## PbTi(BO3)2 (#148)
hybrid DFT (HSE06) results
ΔHf: -2.46 eV atom⁻¹

## Ni8Si (#139)
DFT (r2SCAN) results
shear modulus G: 99 GPa
Young's modulus E: 259 GPa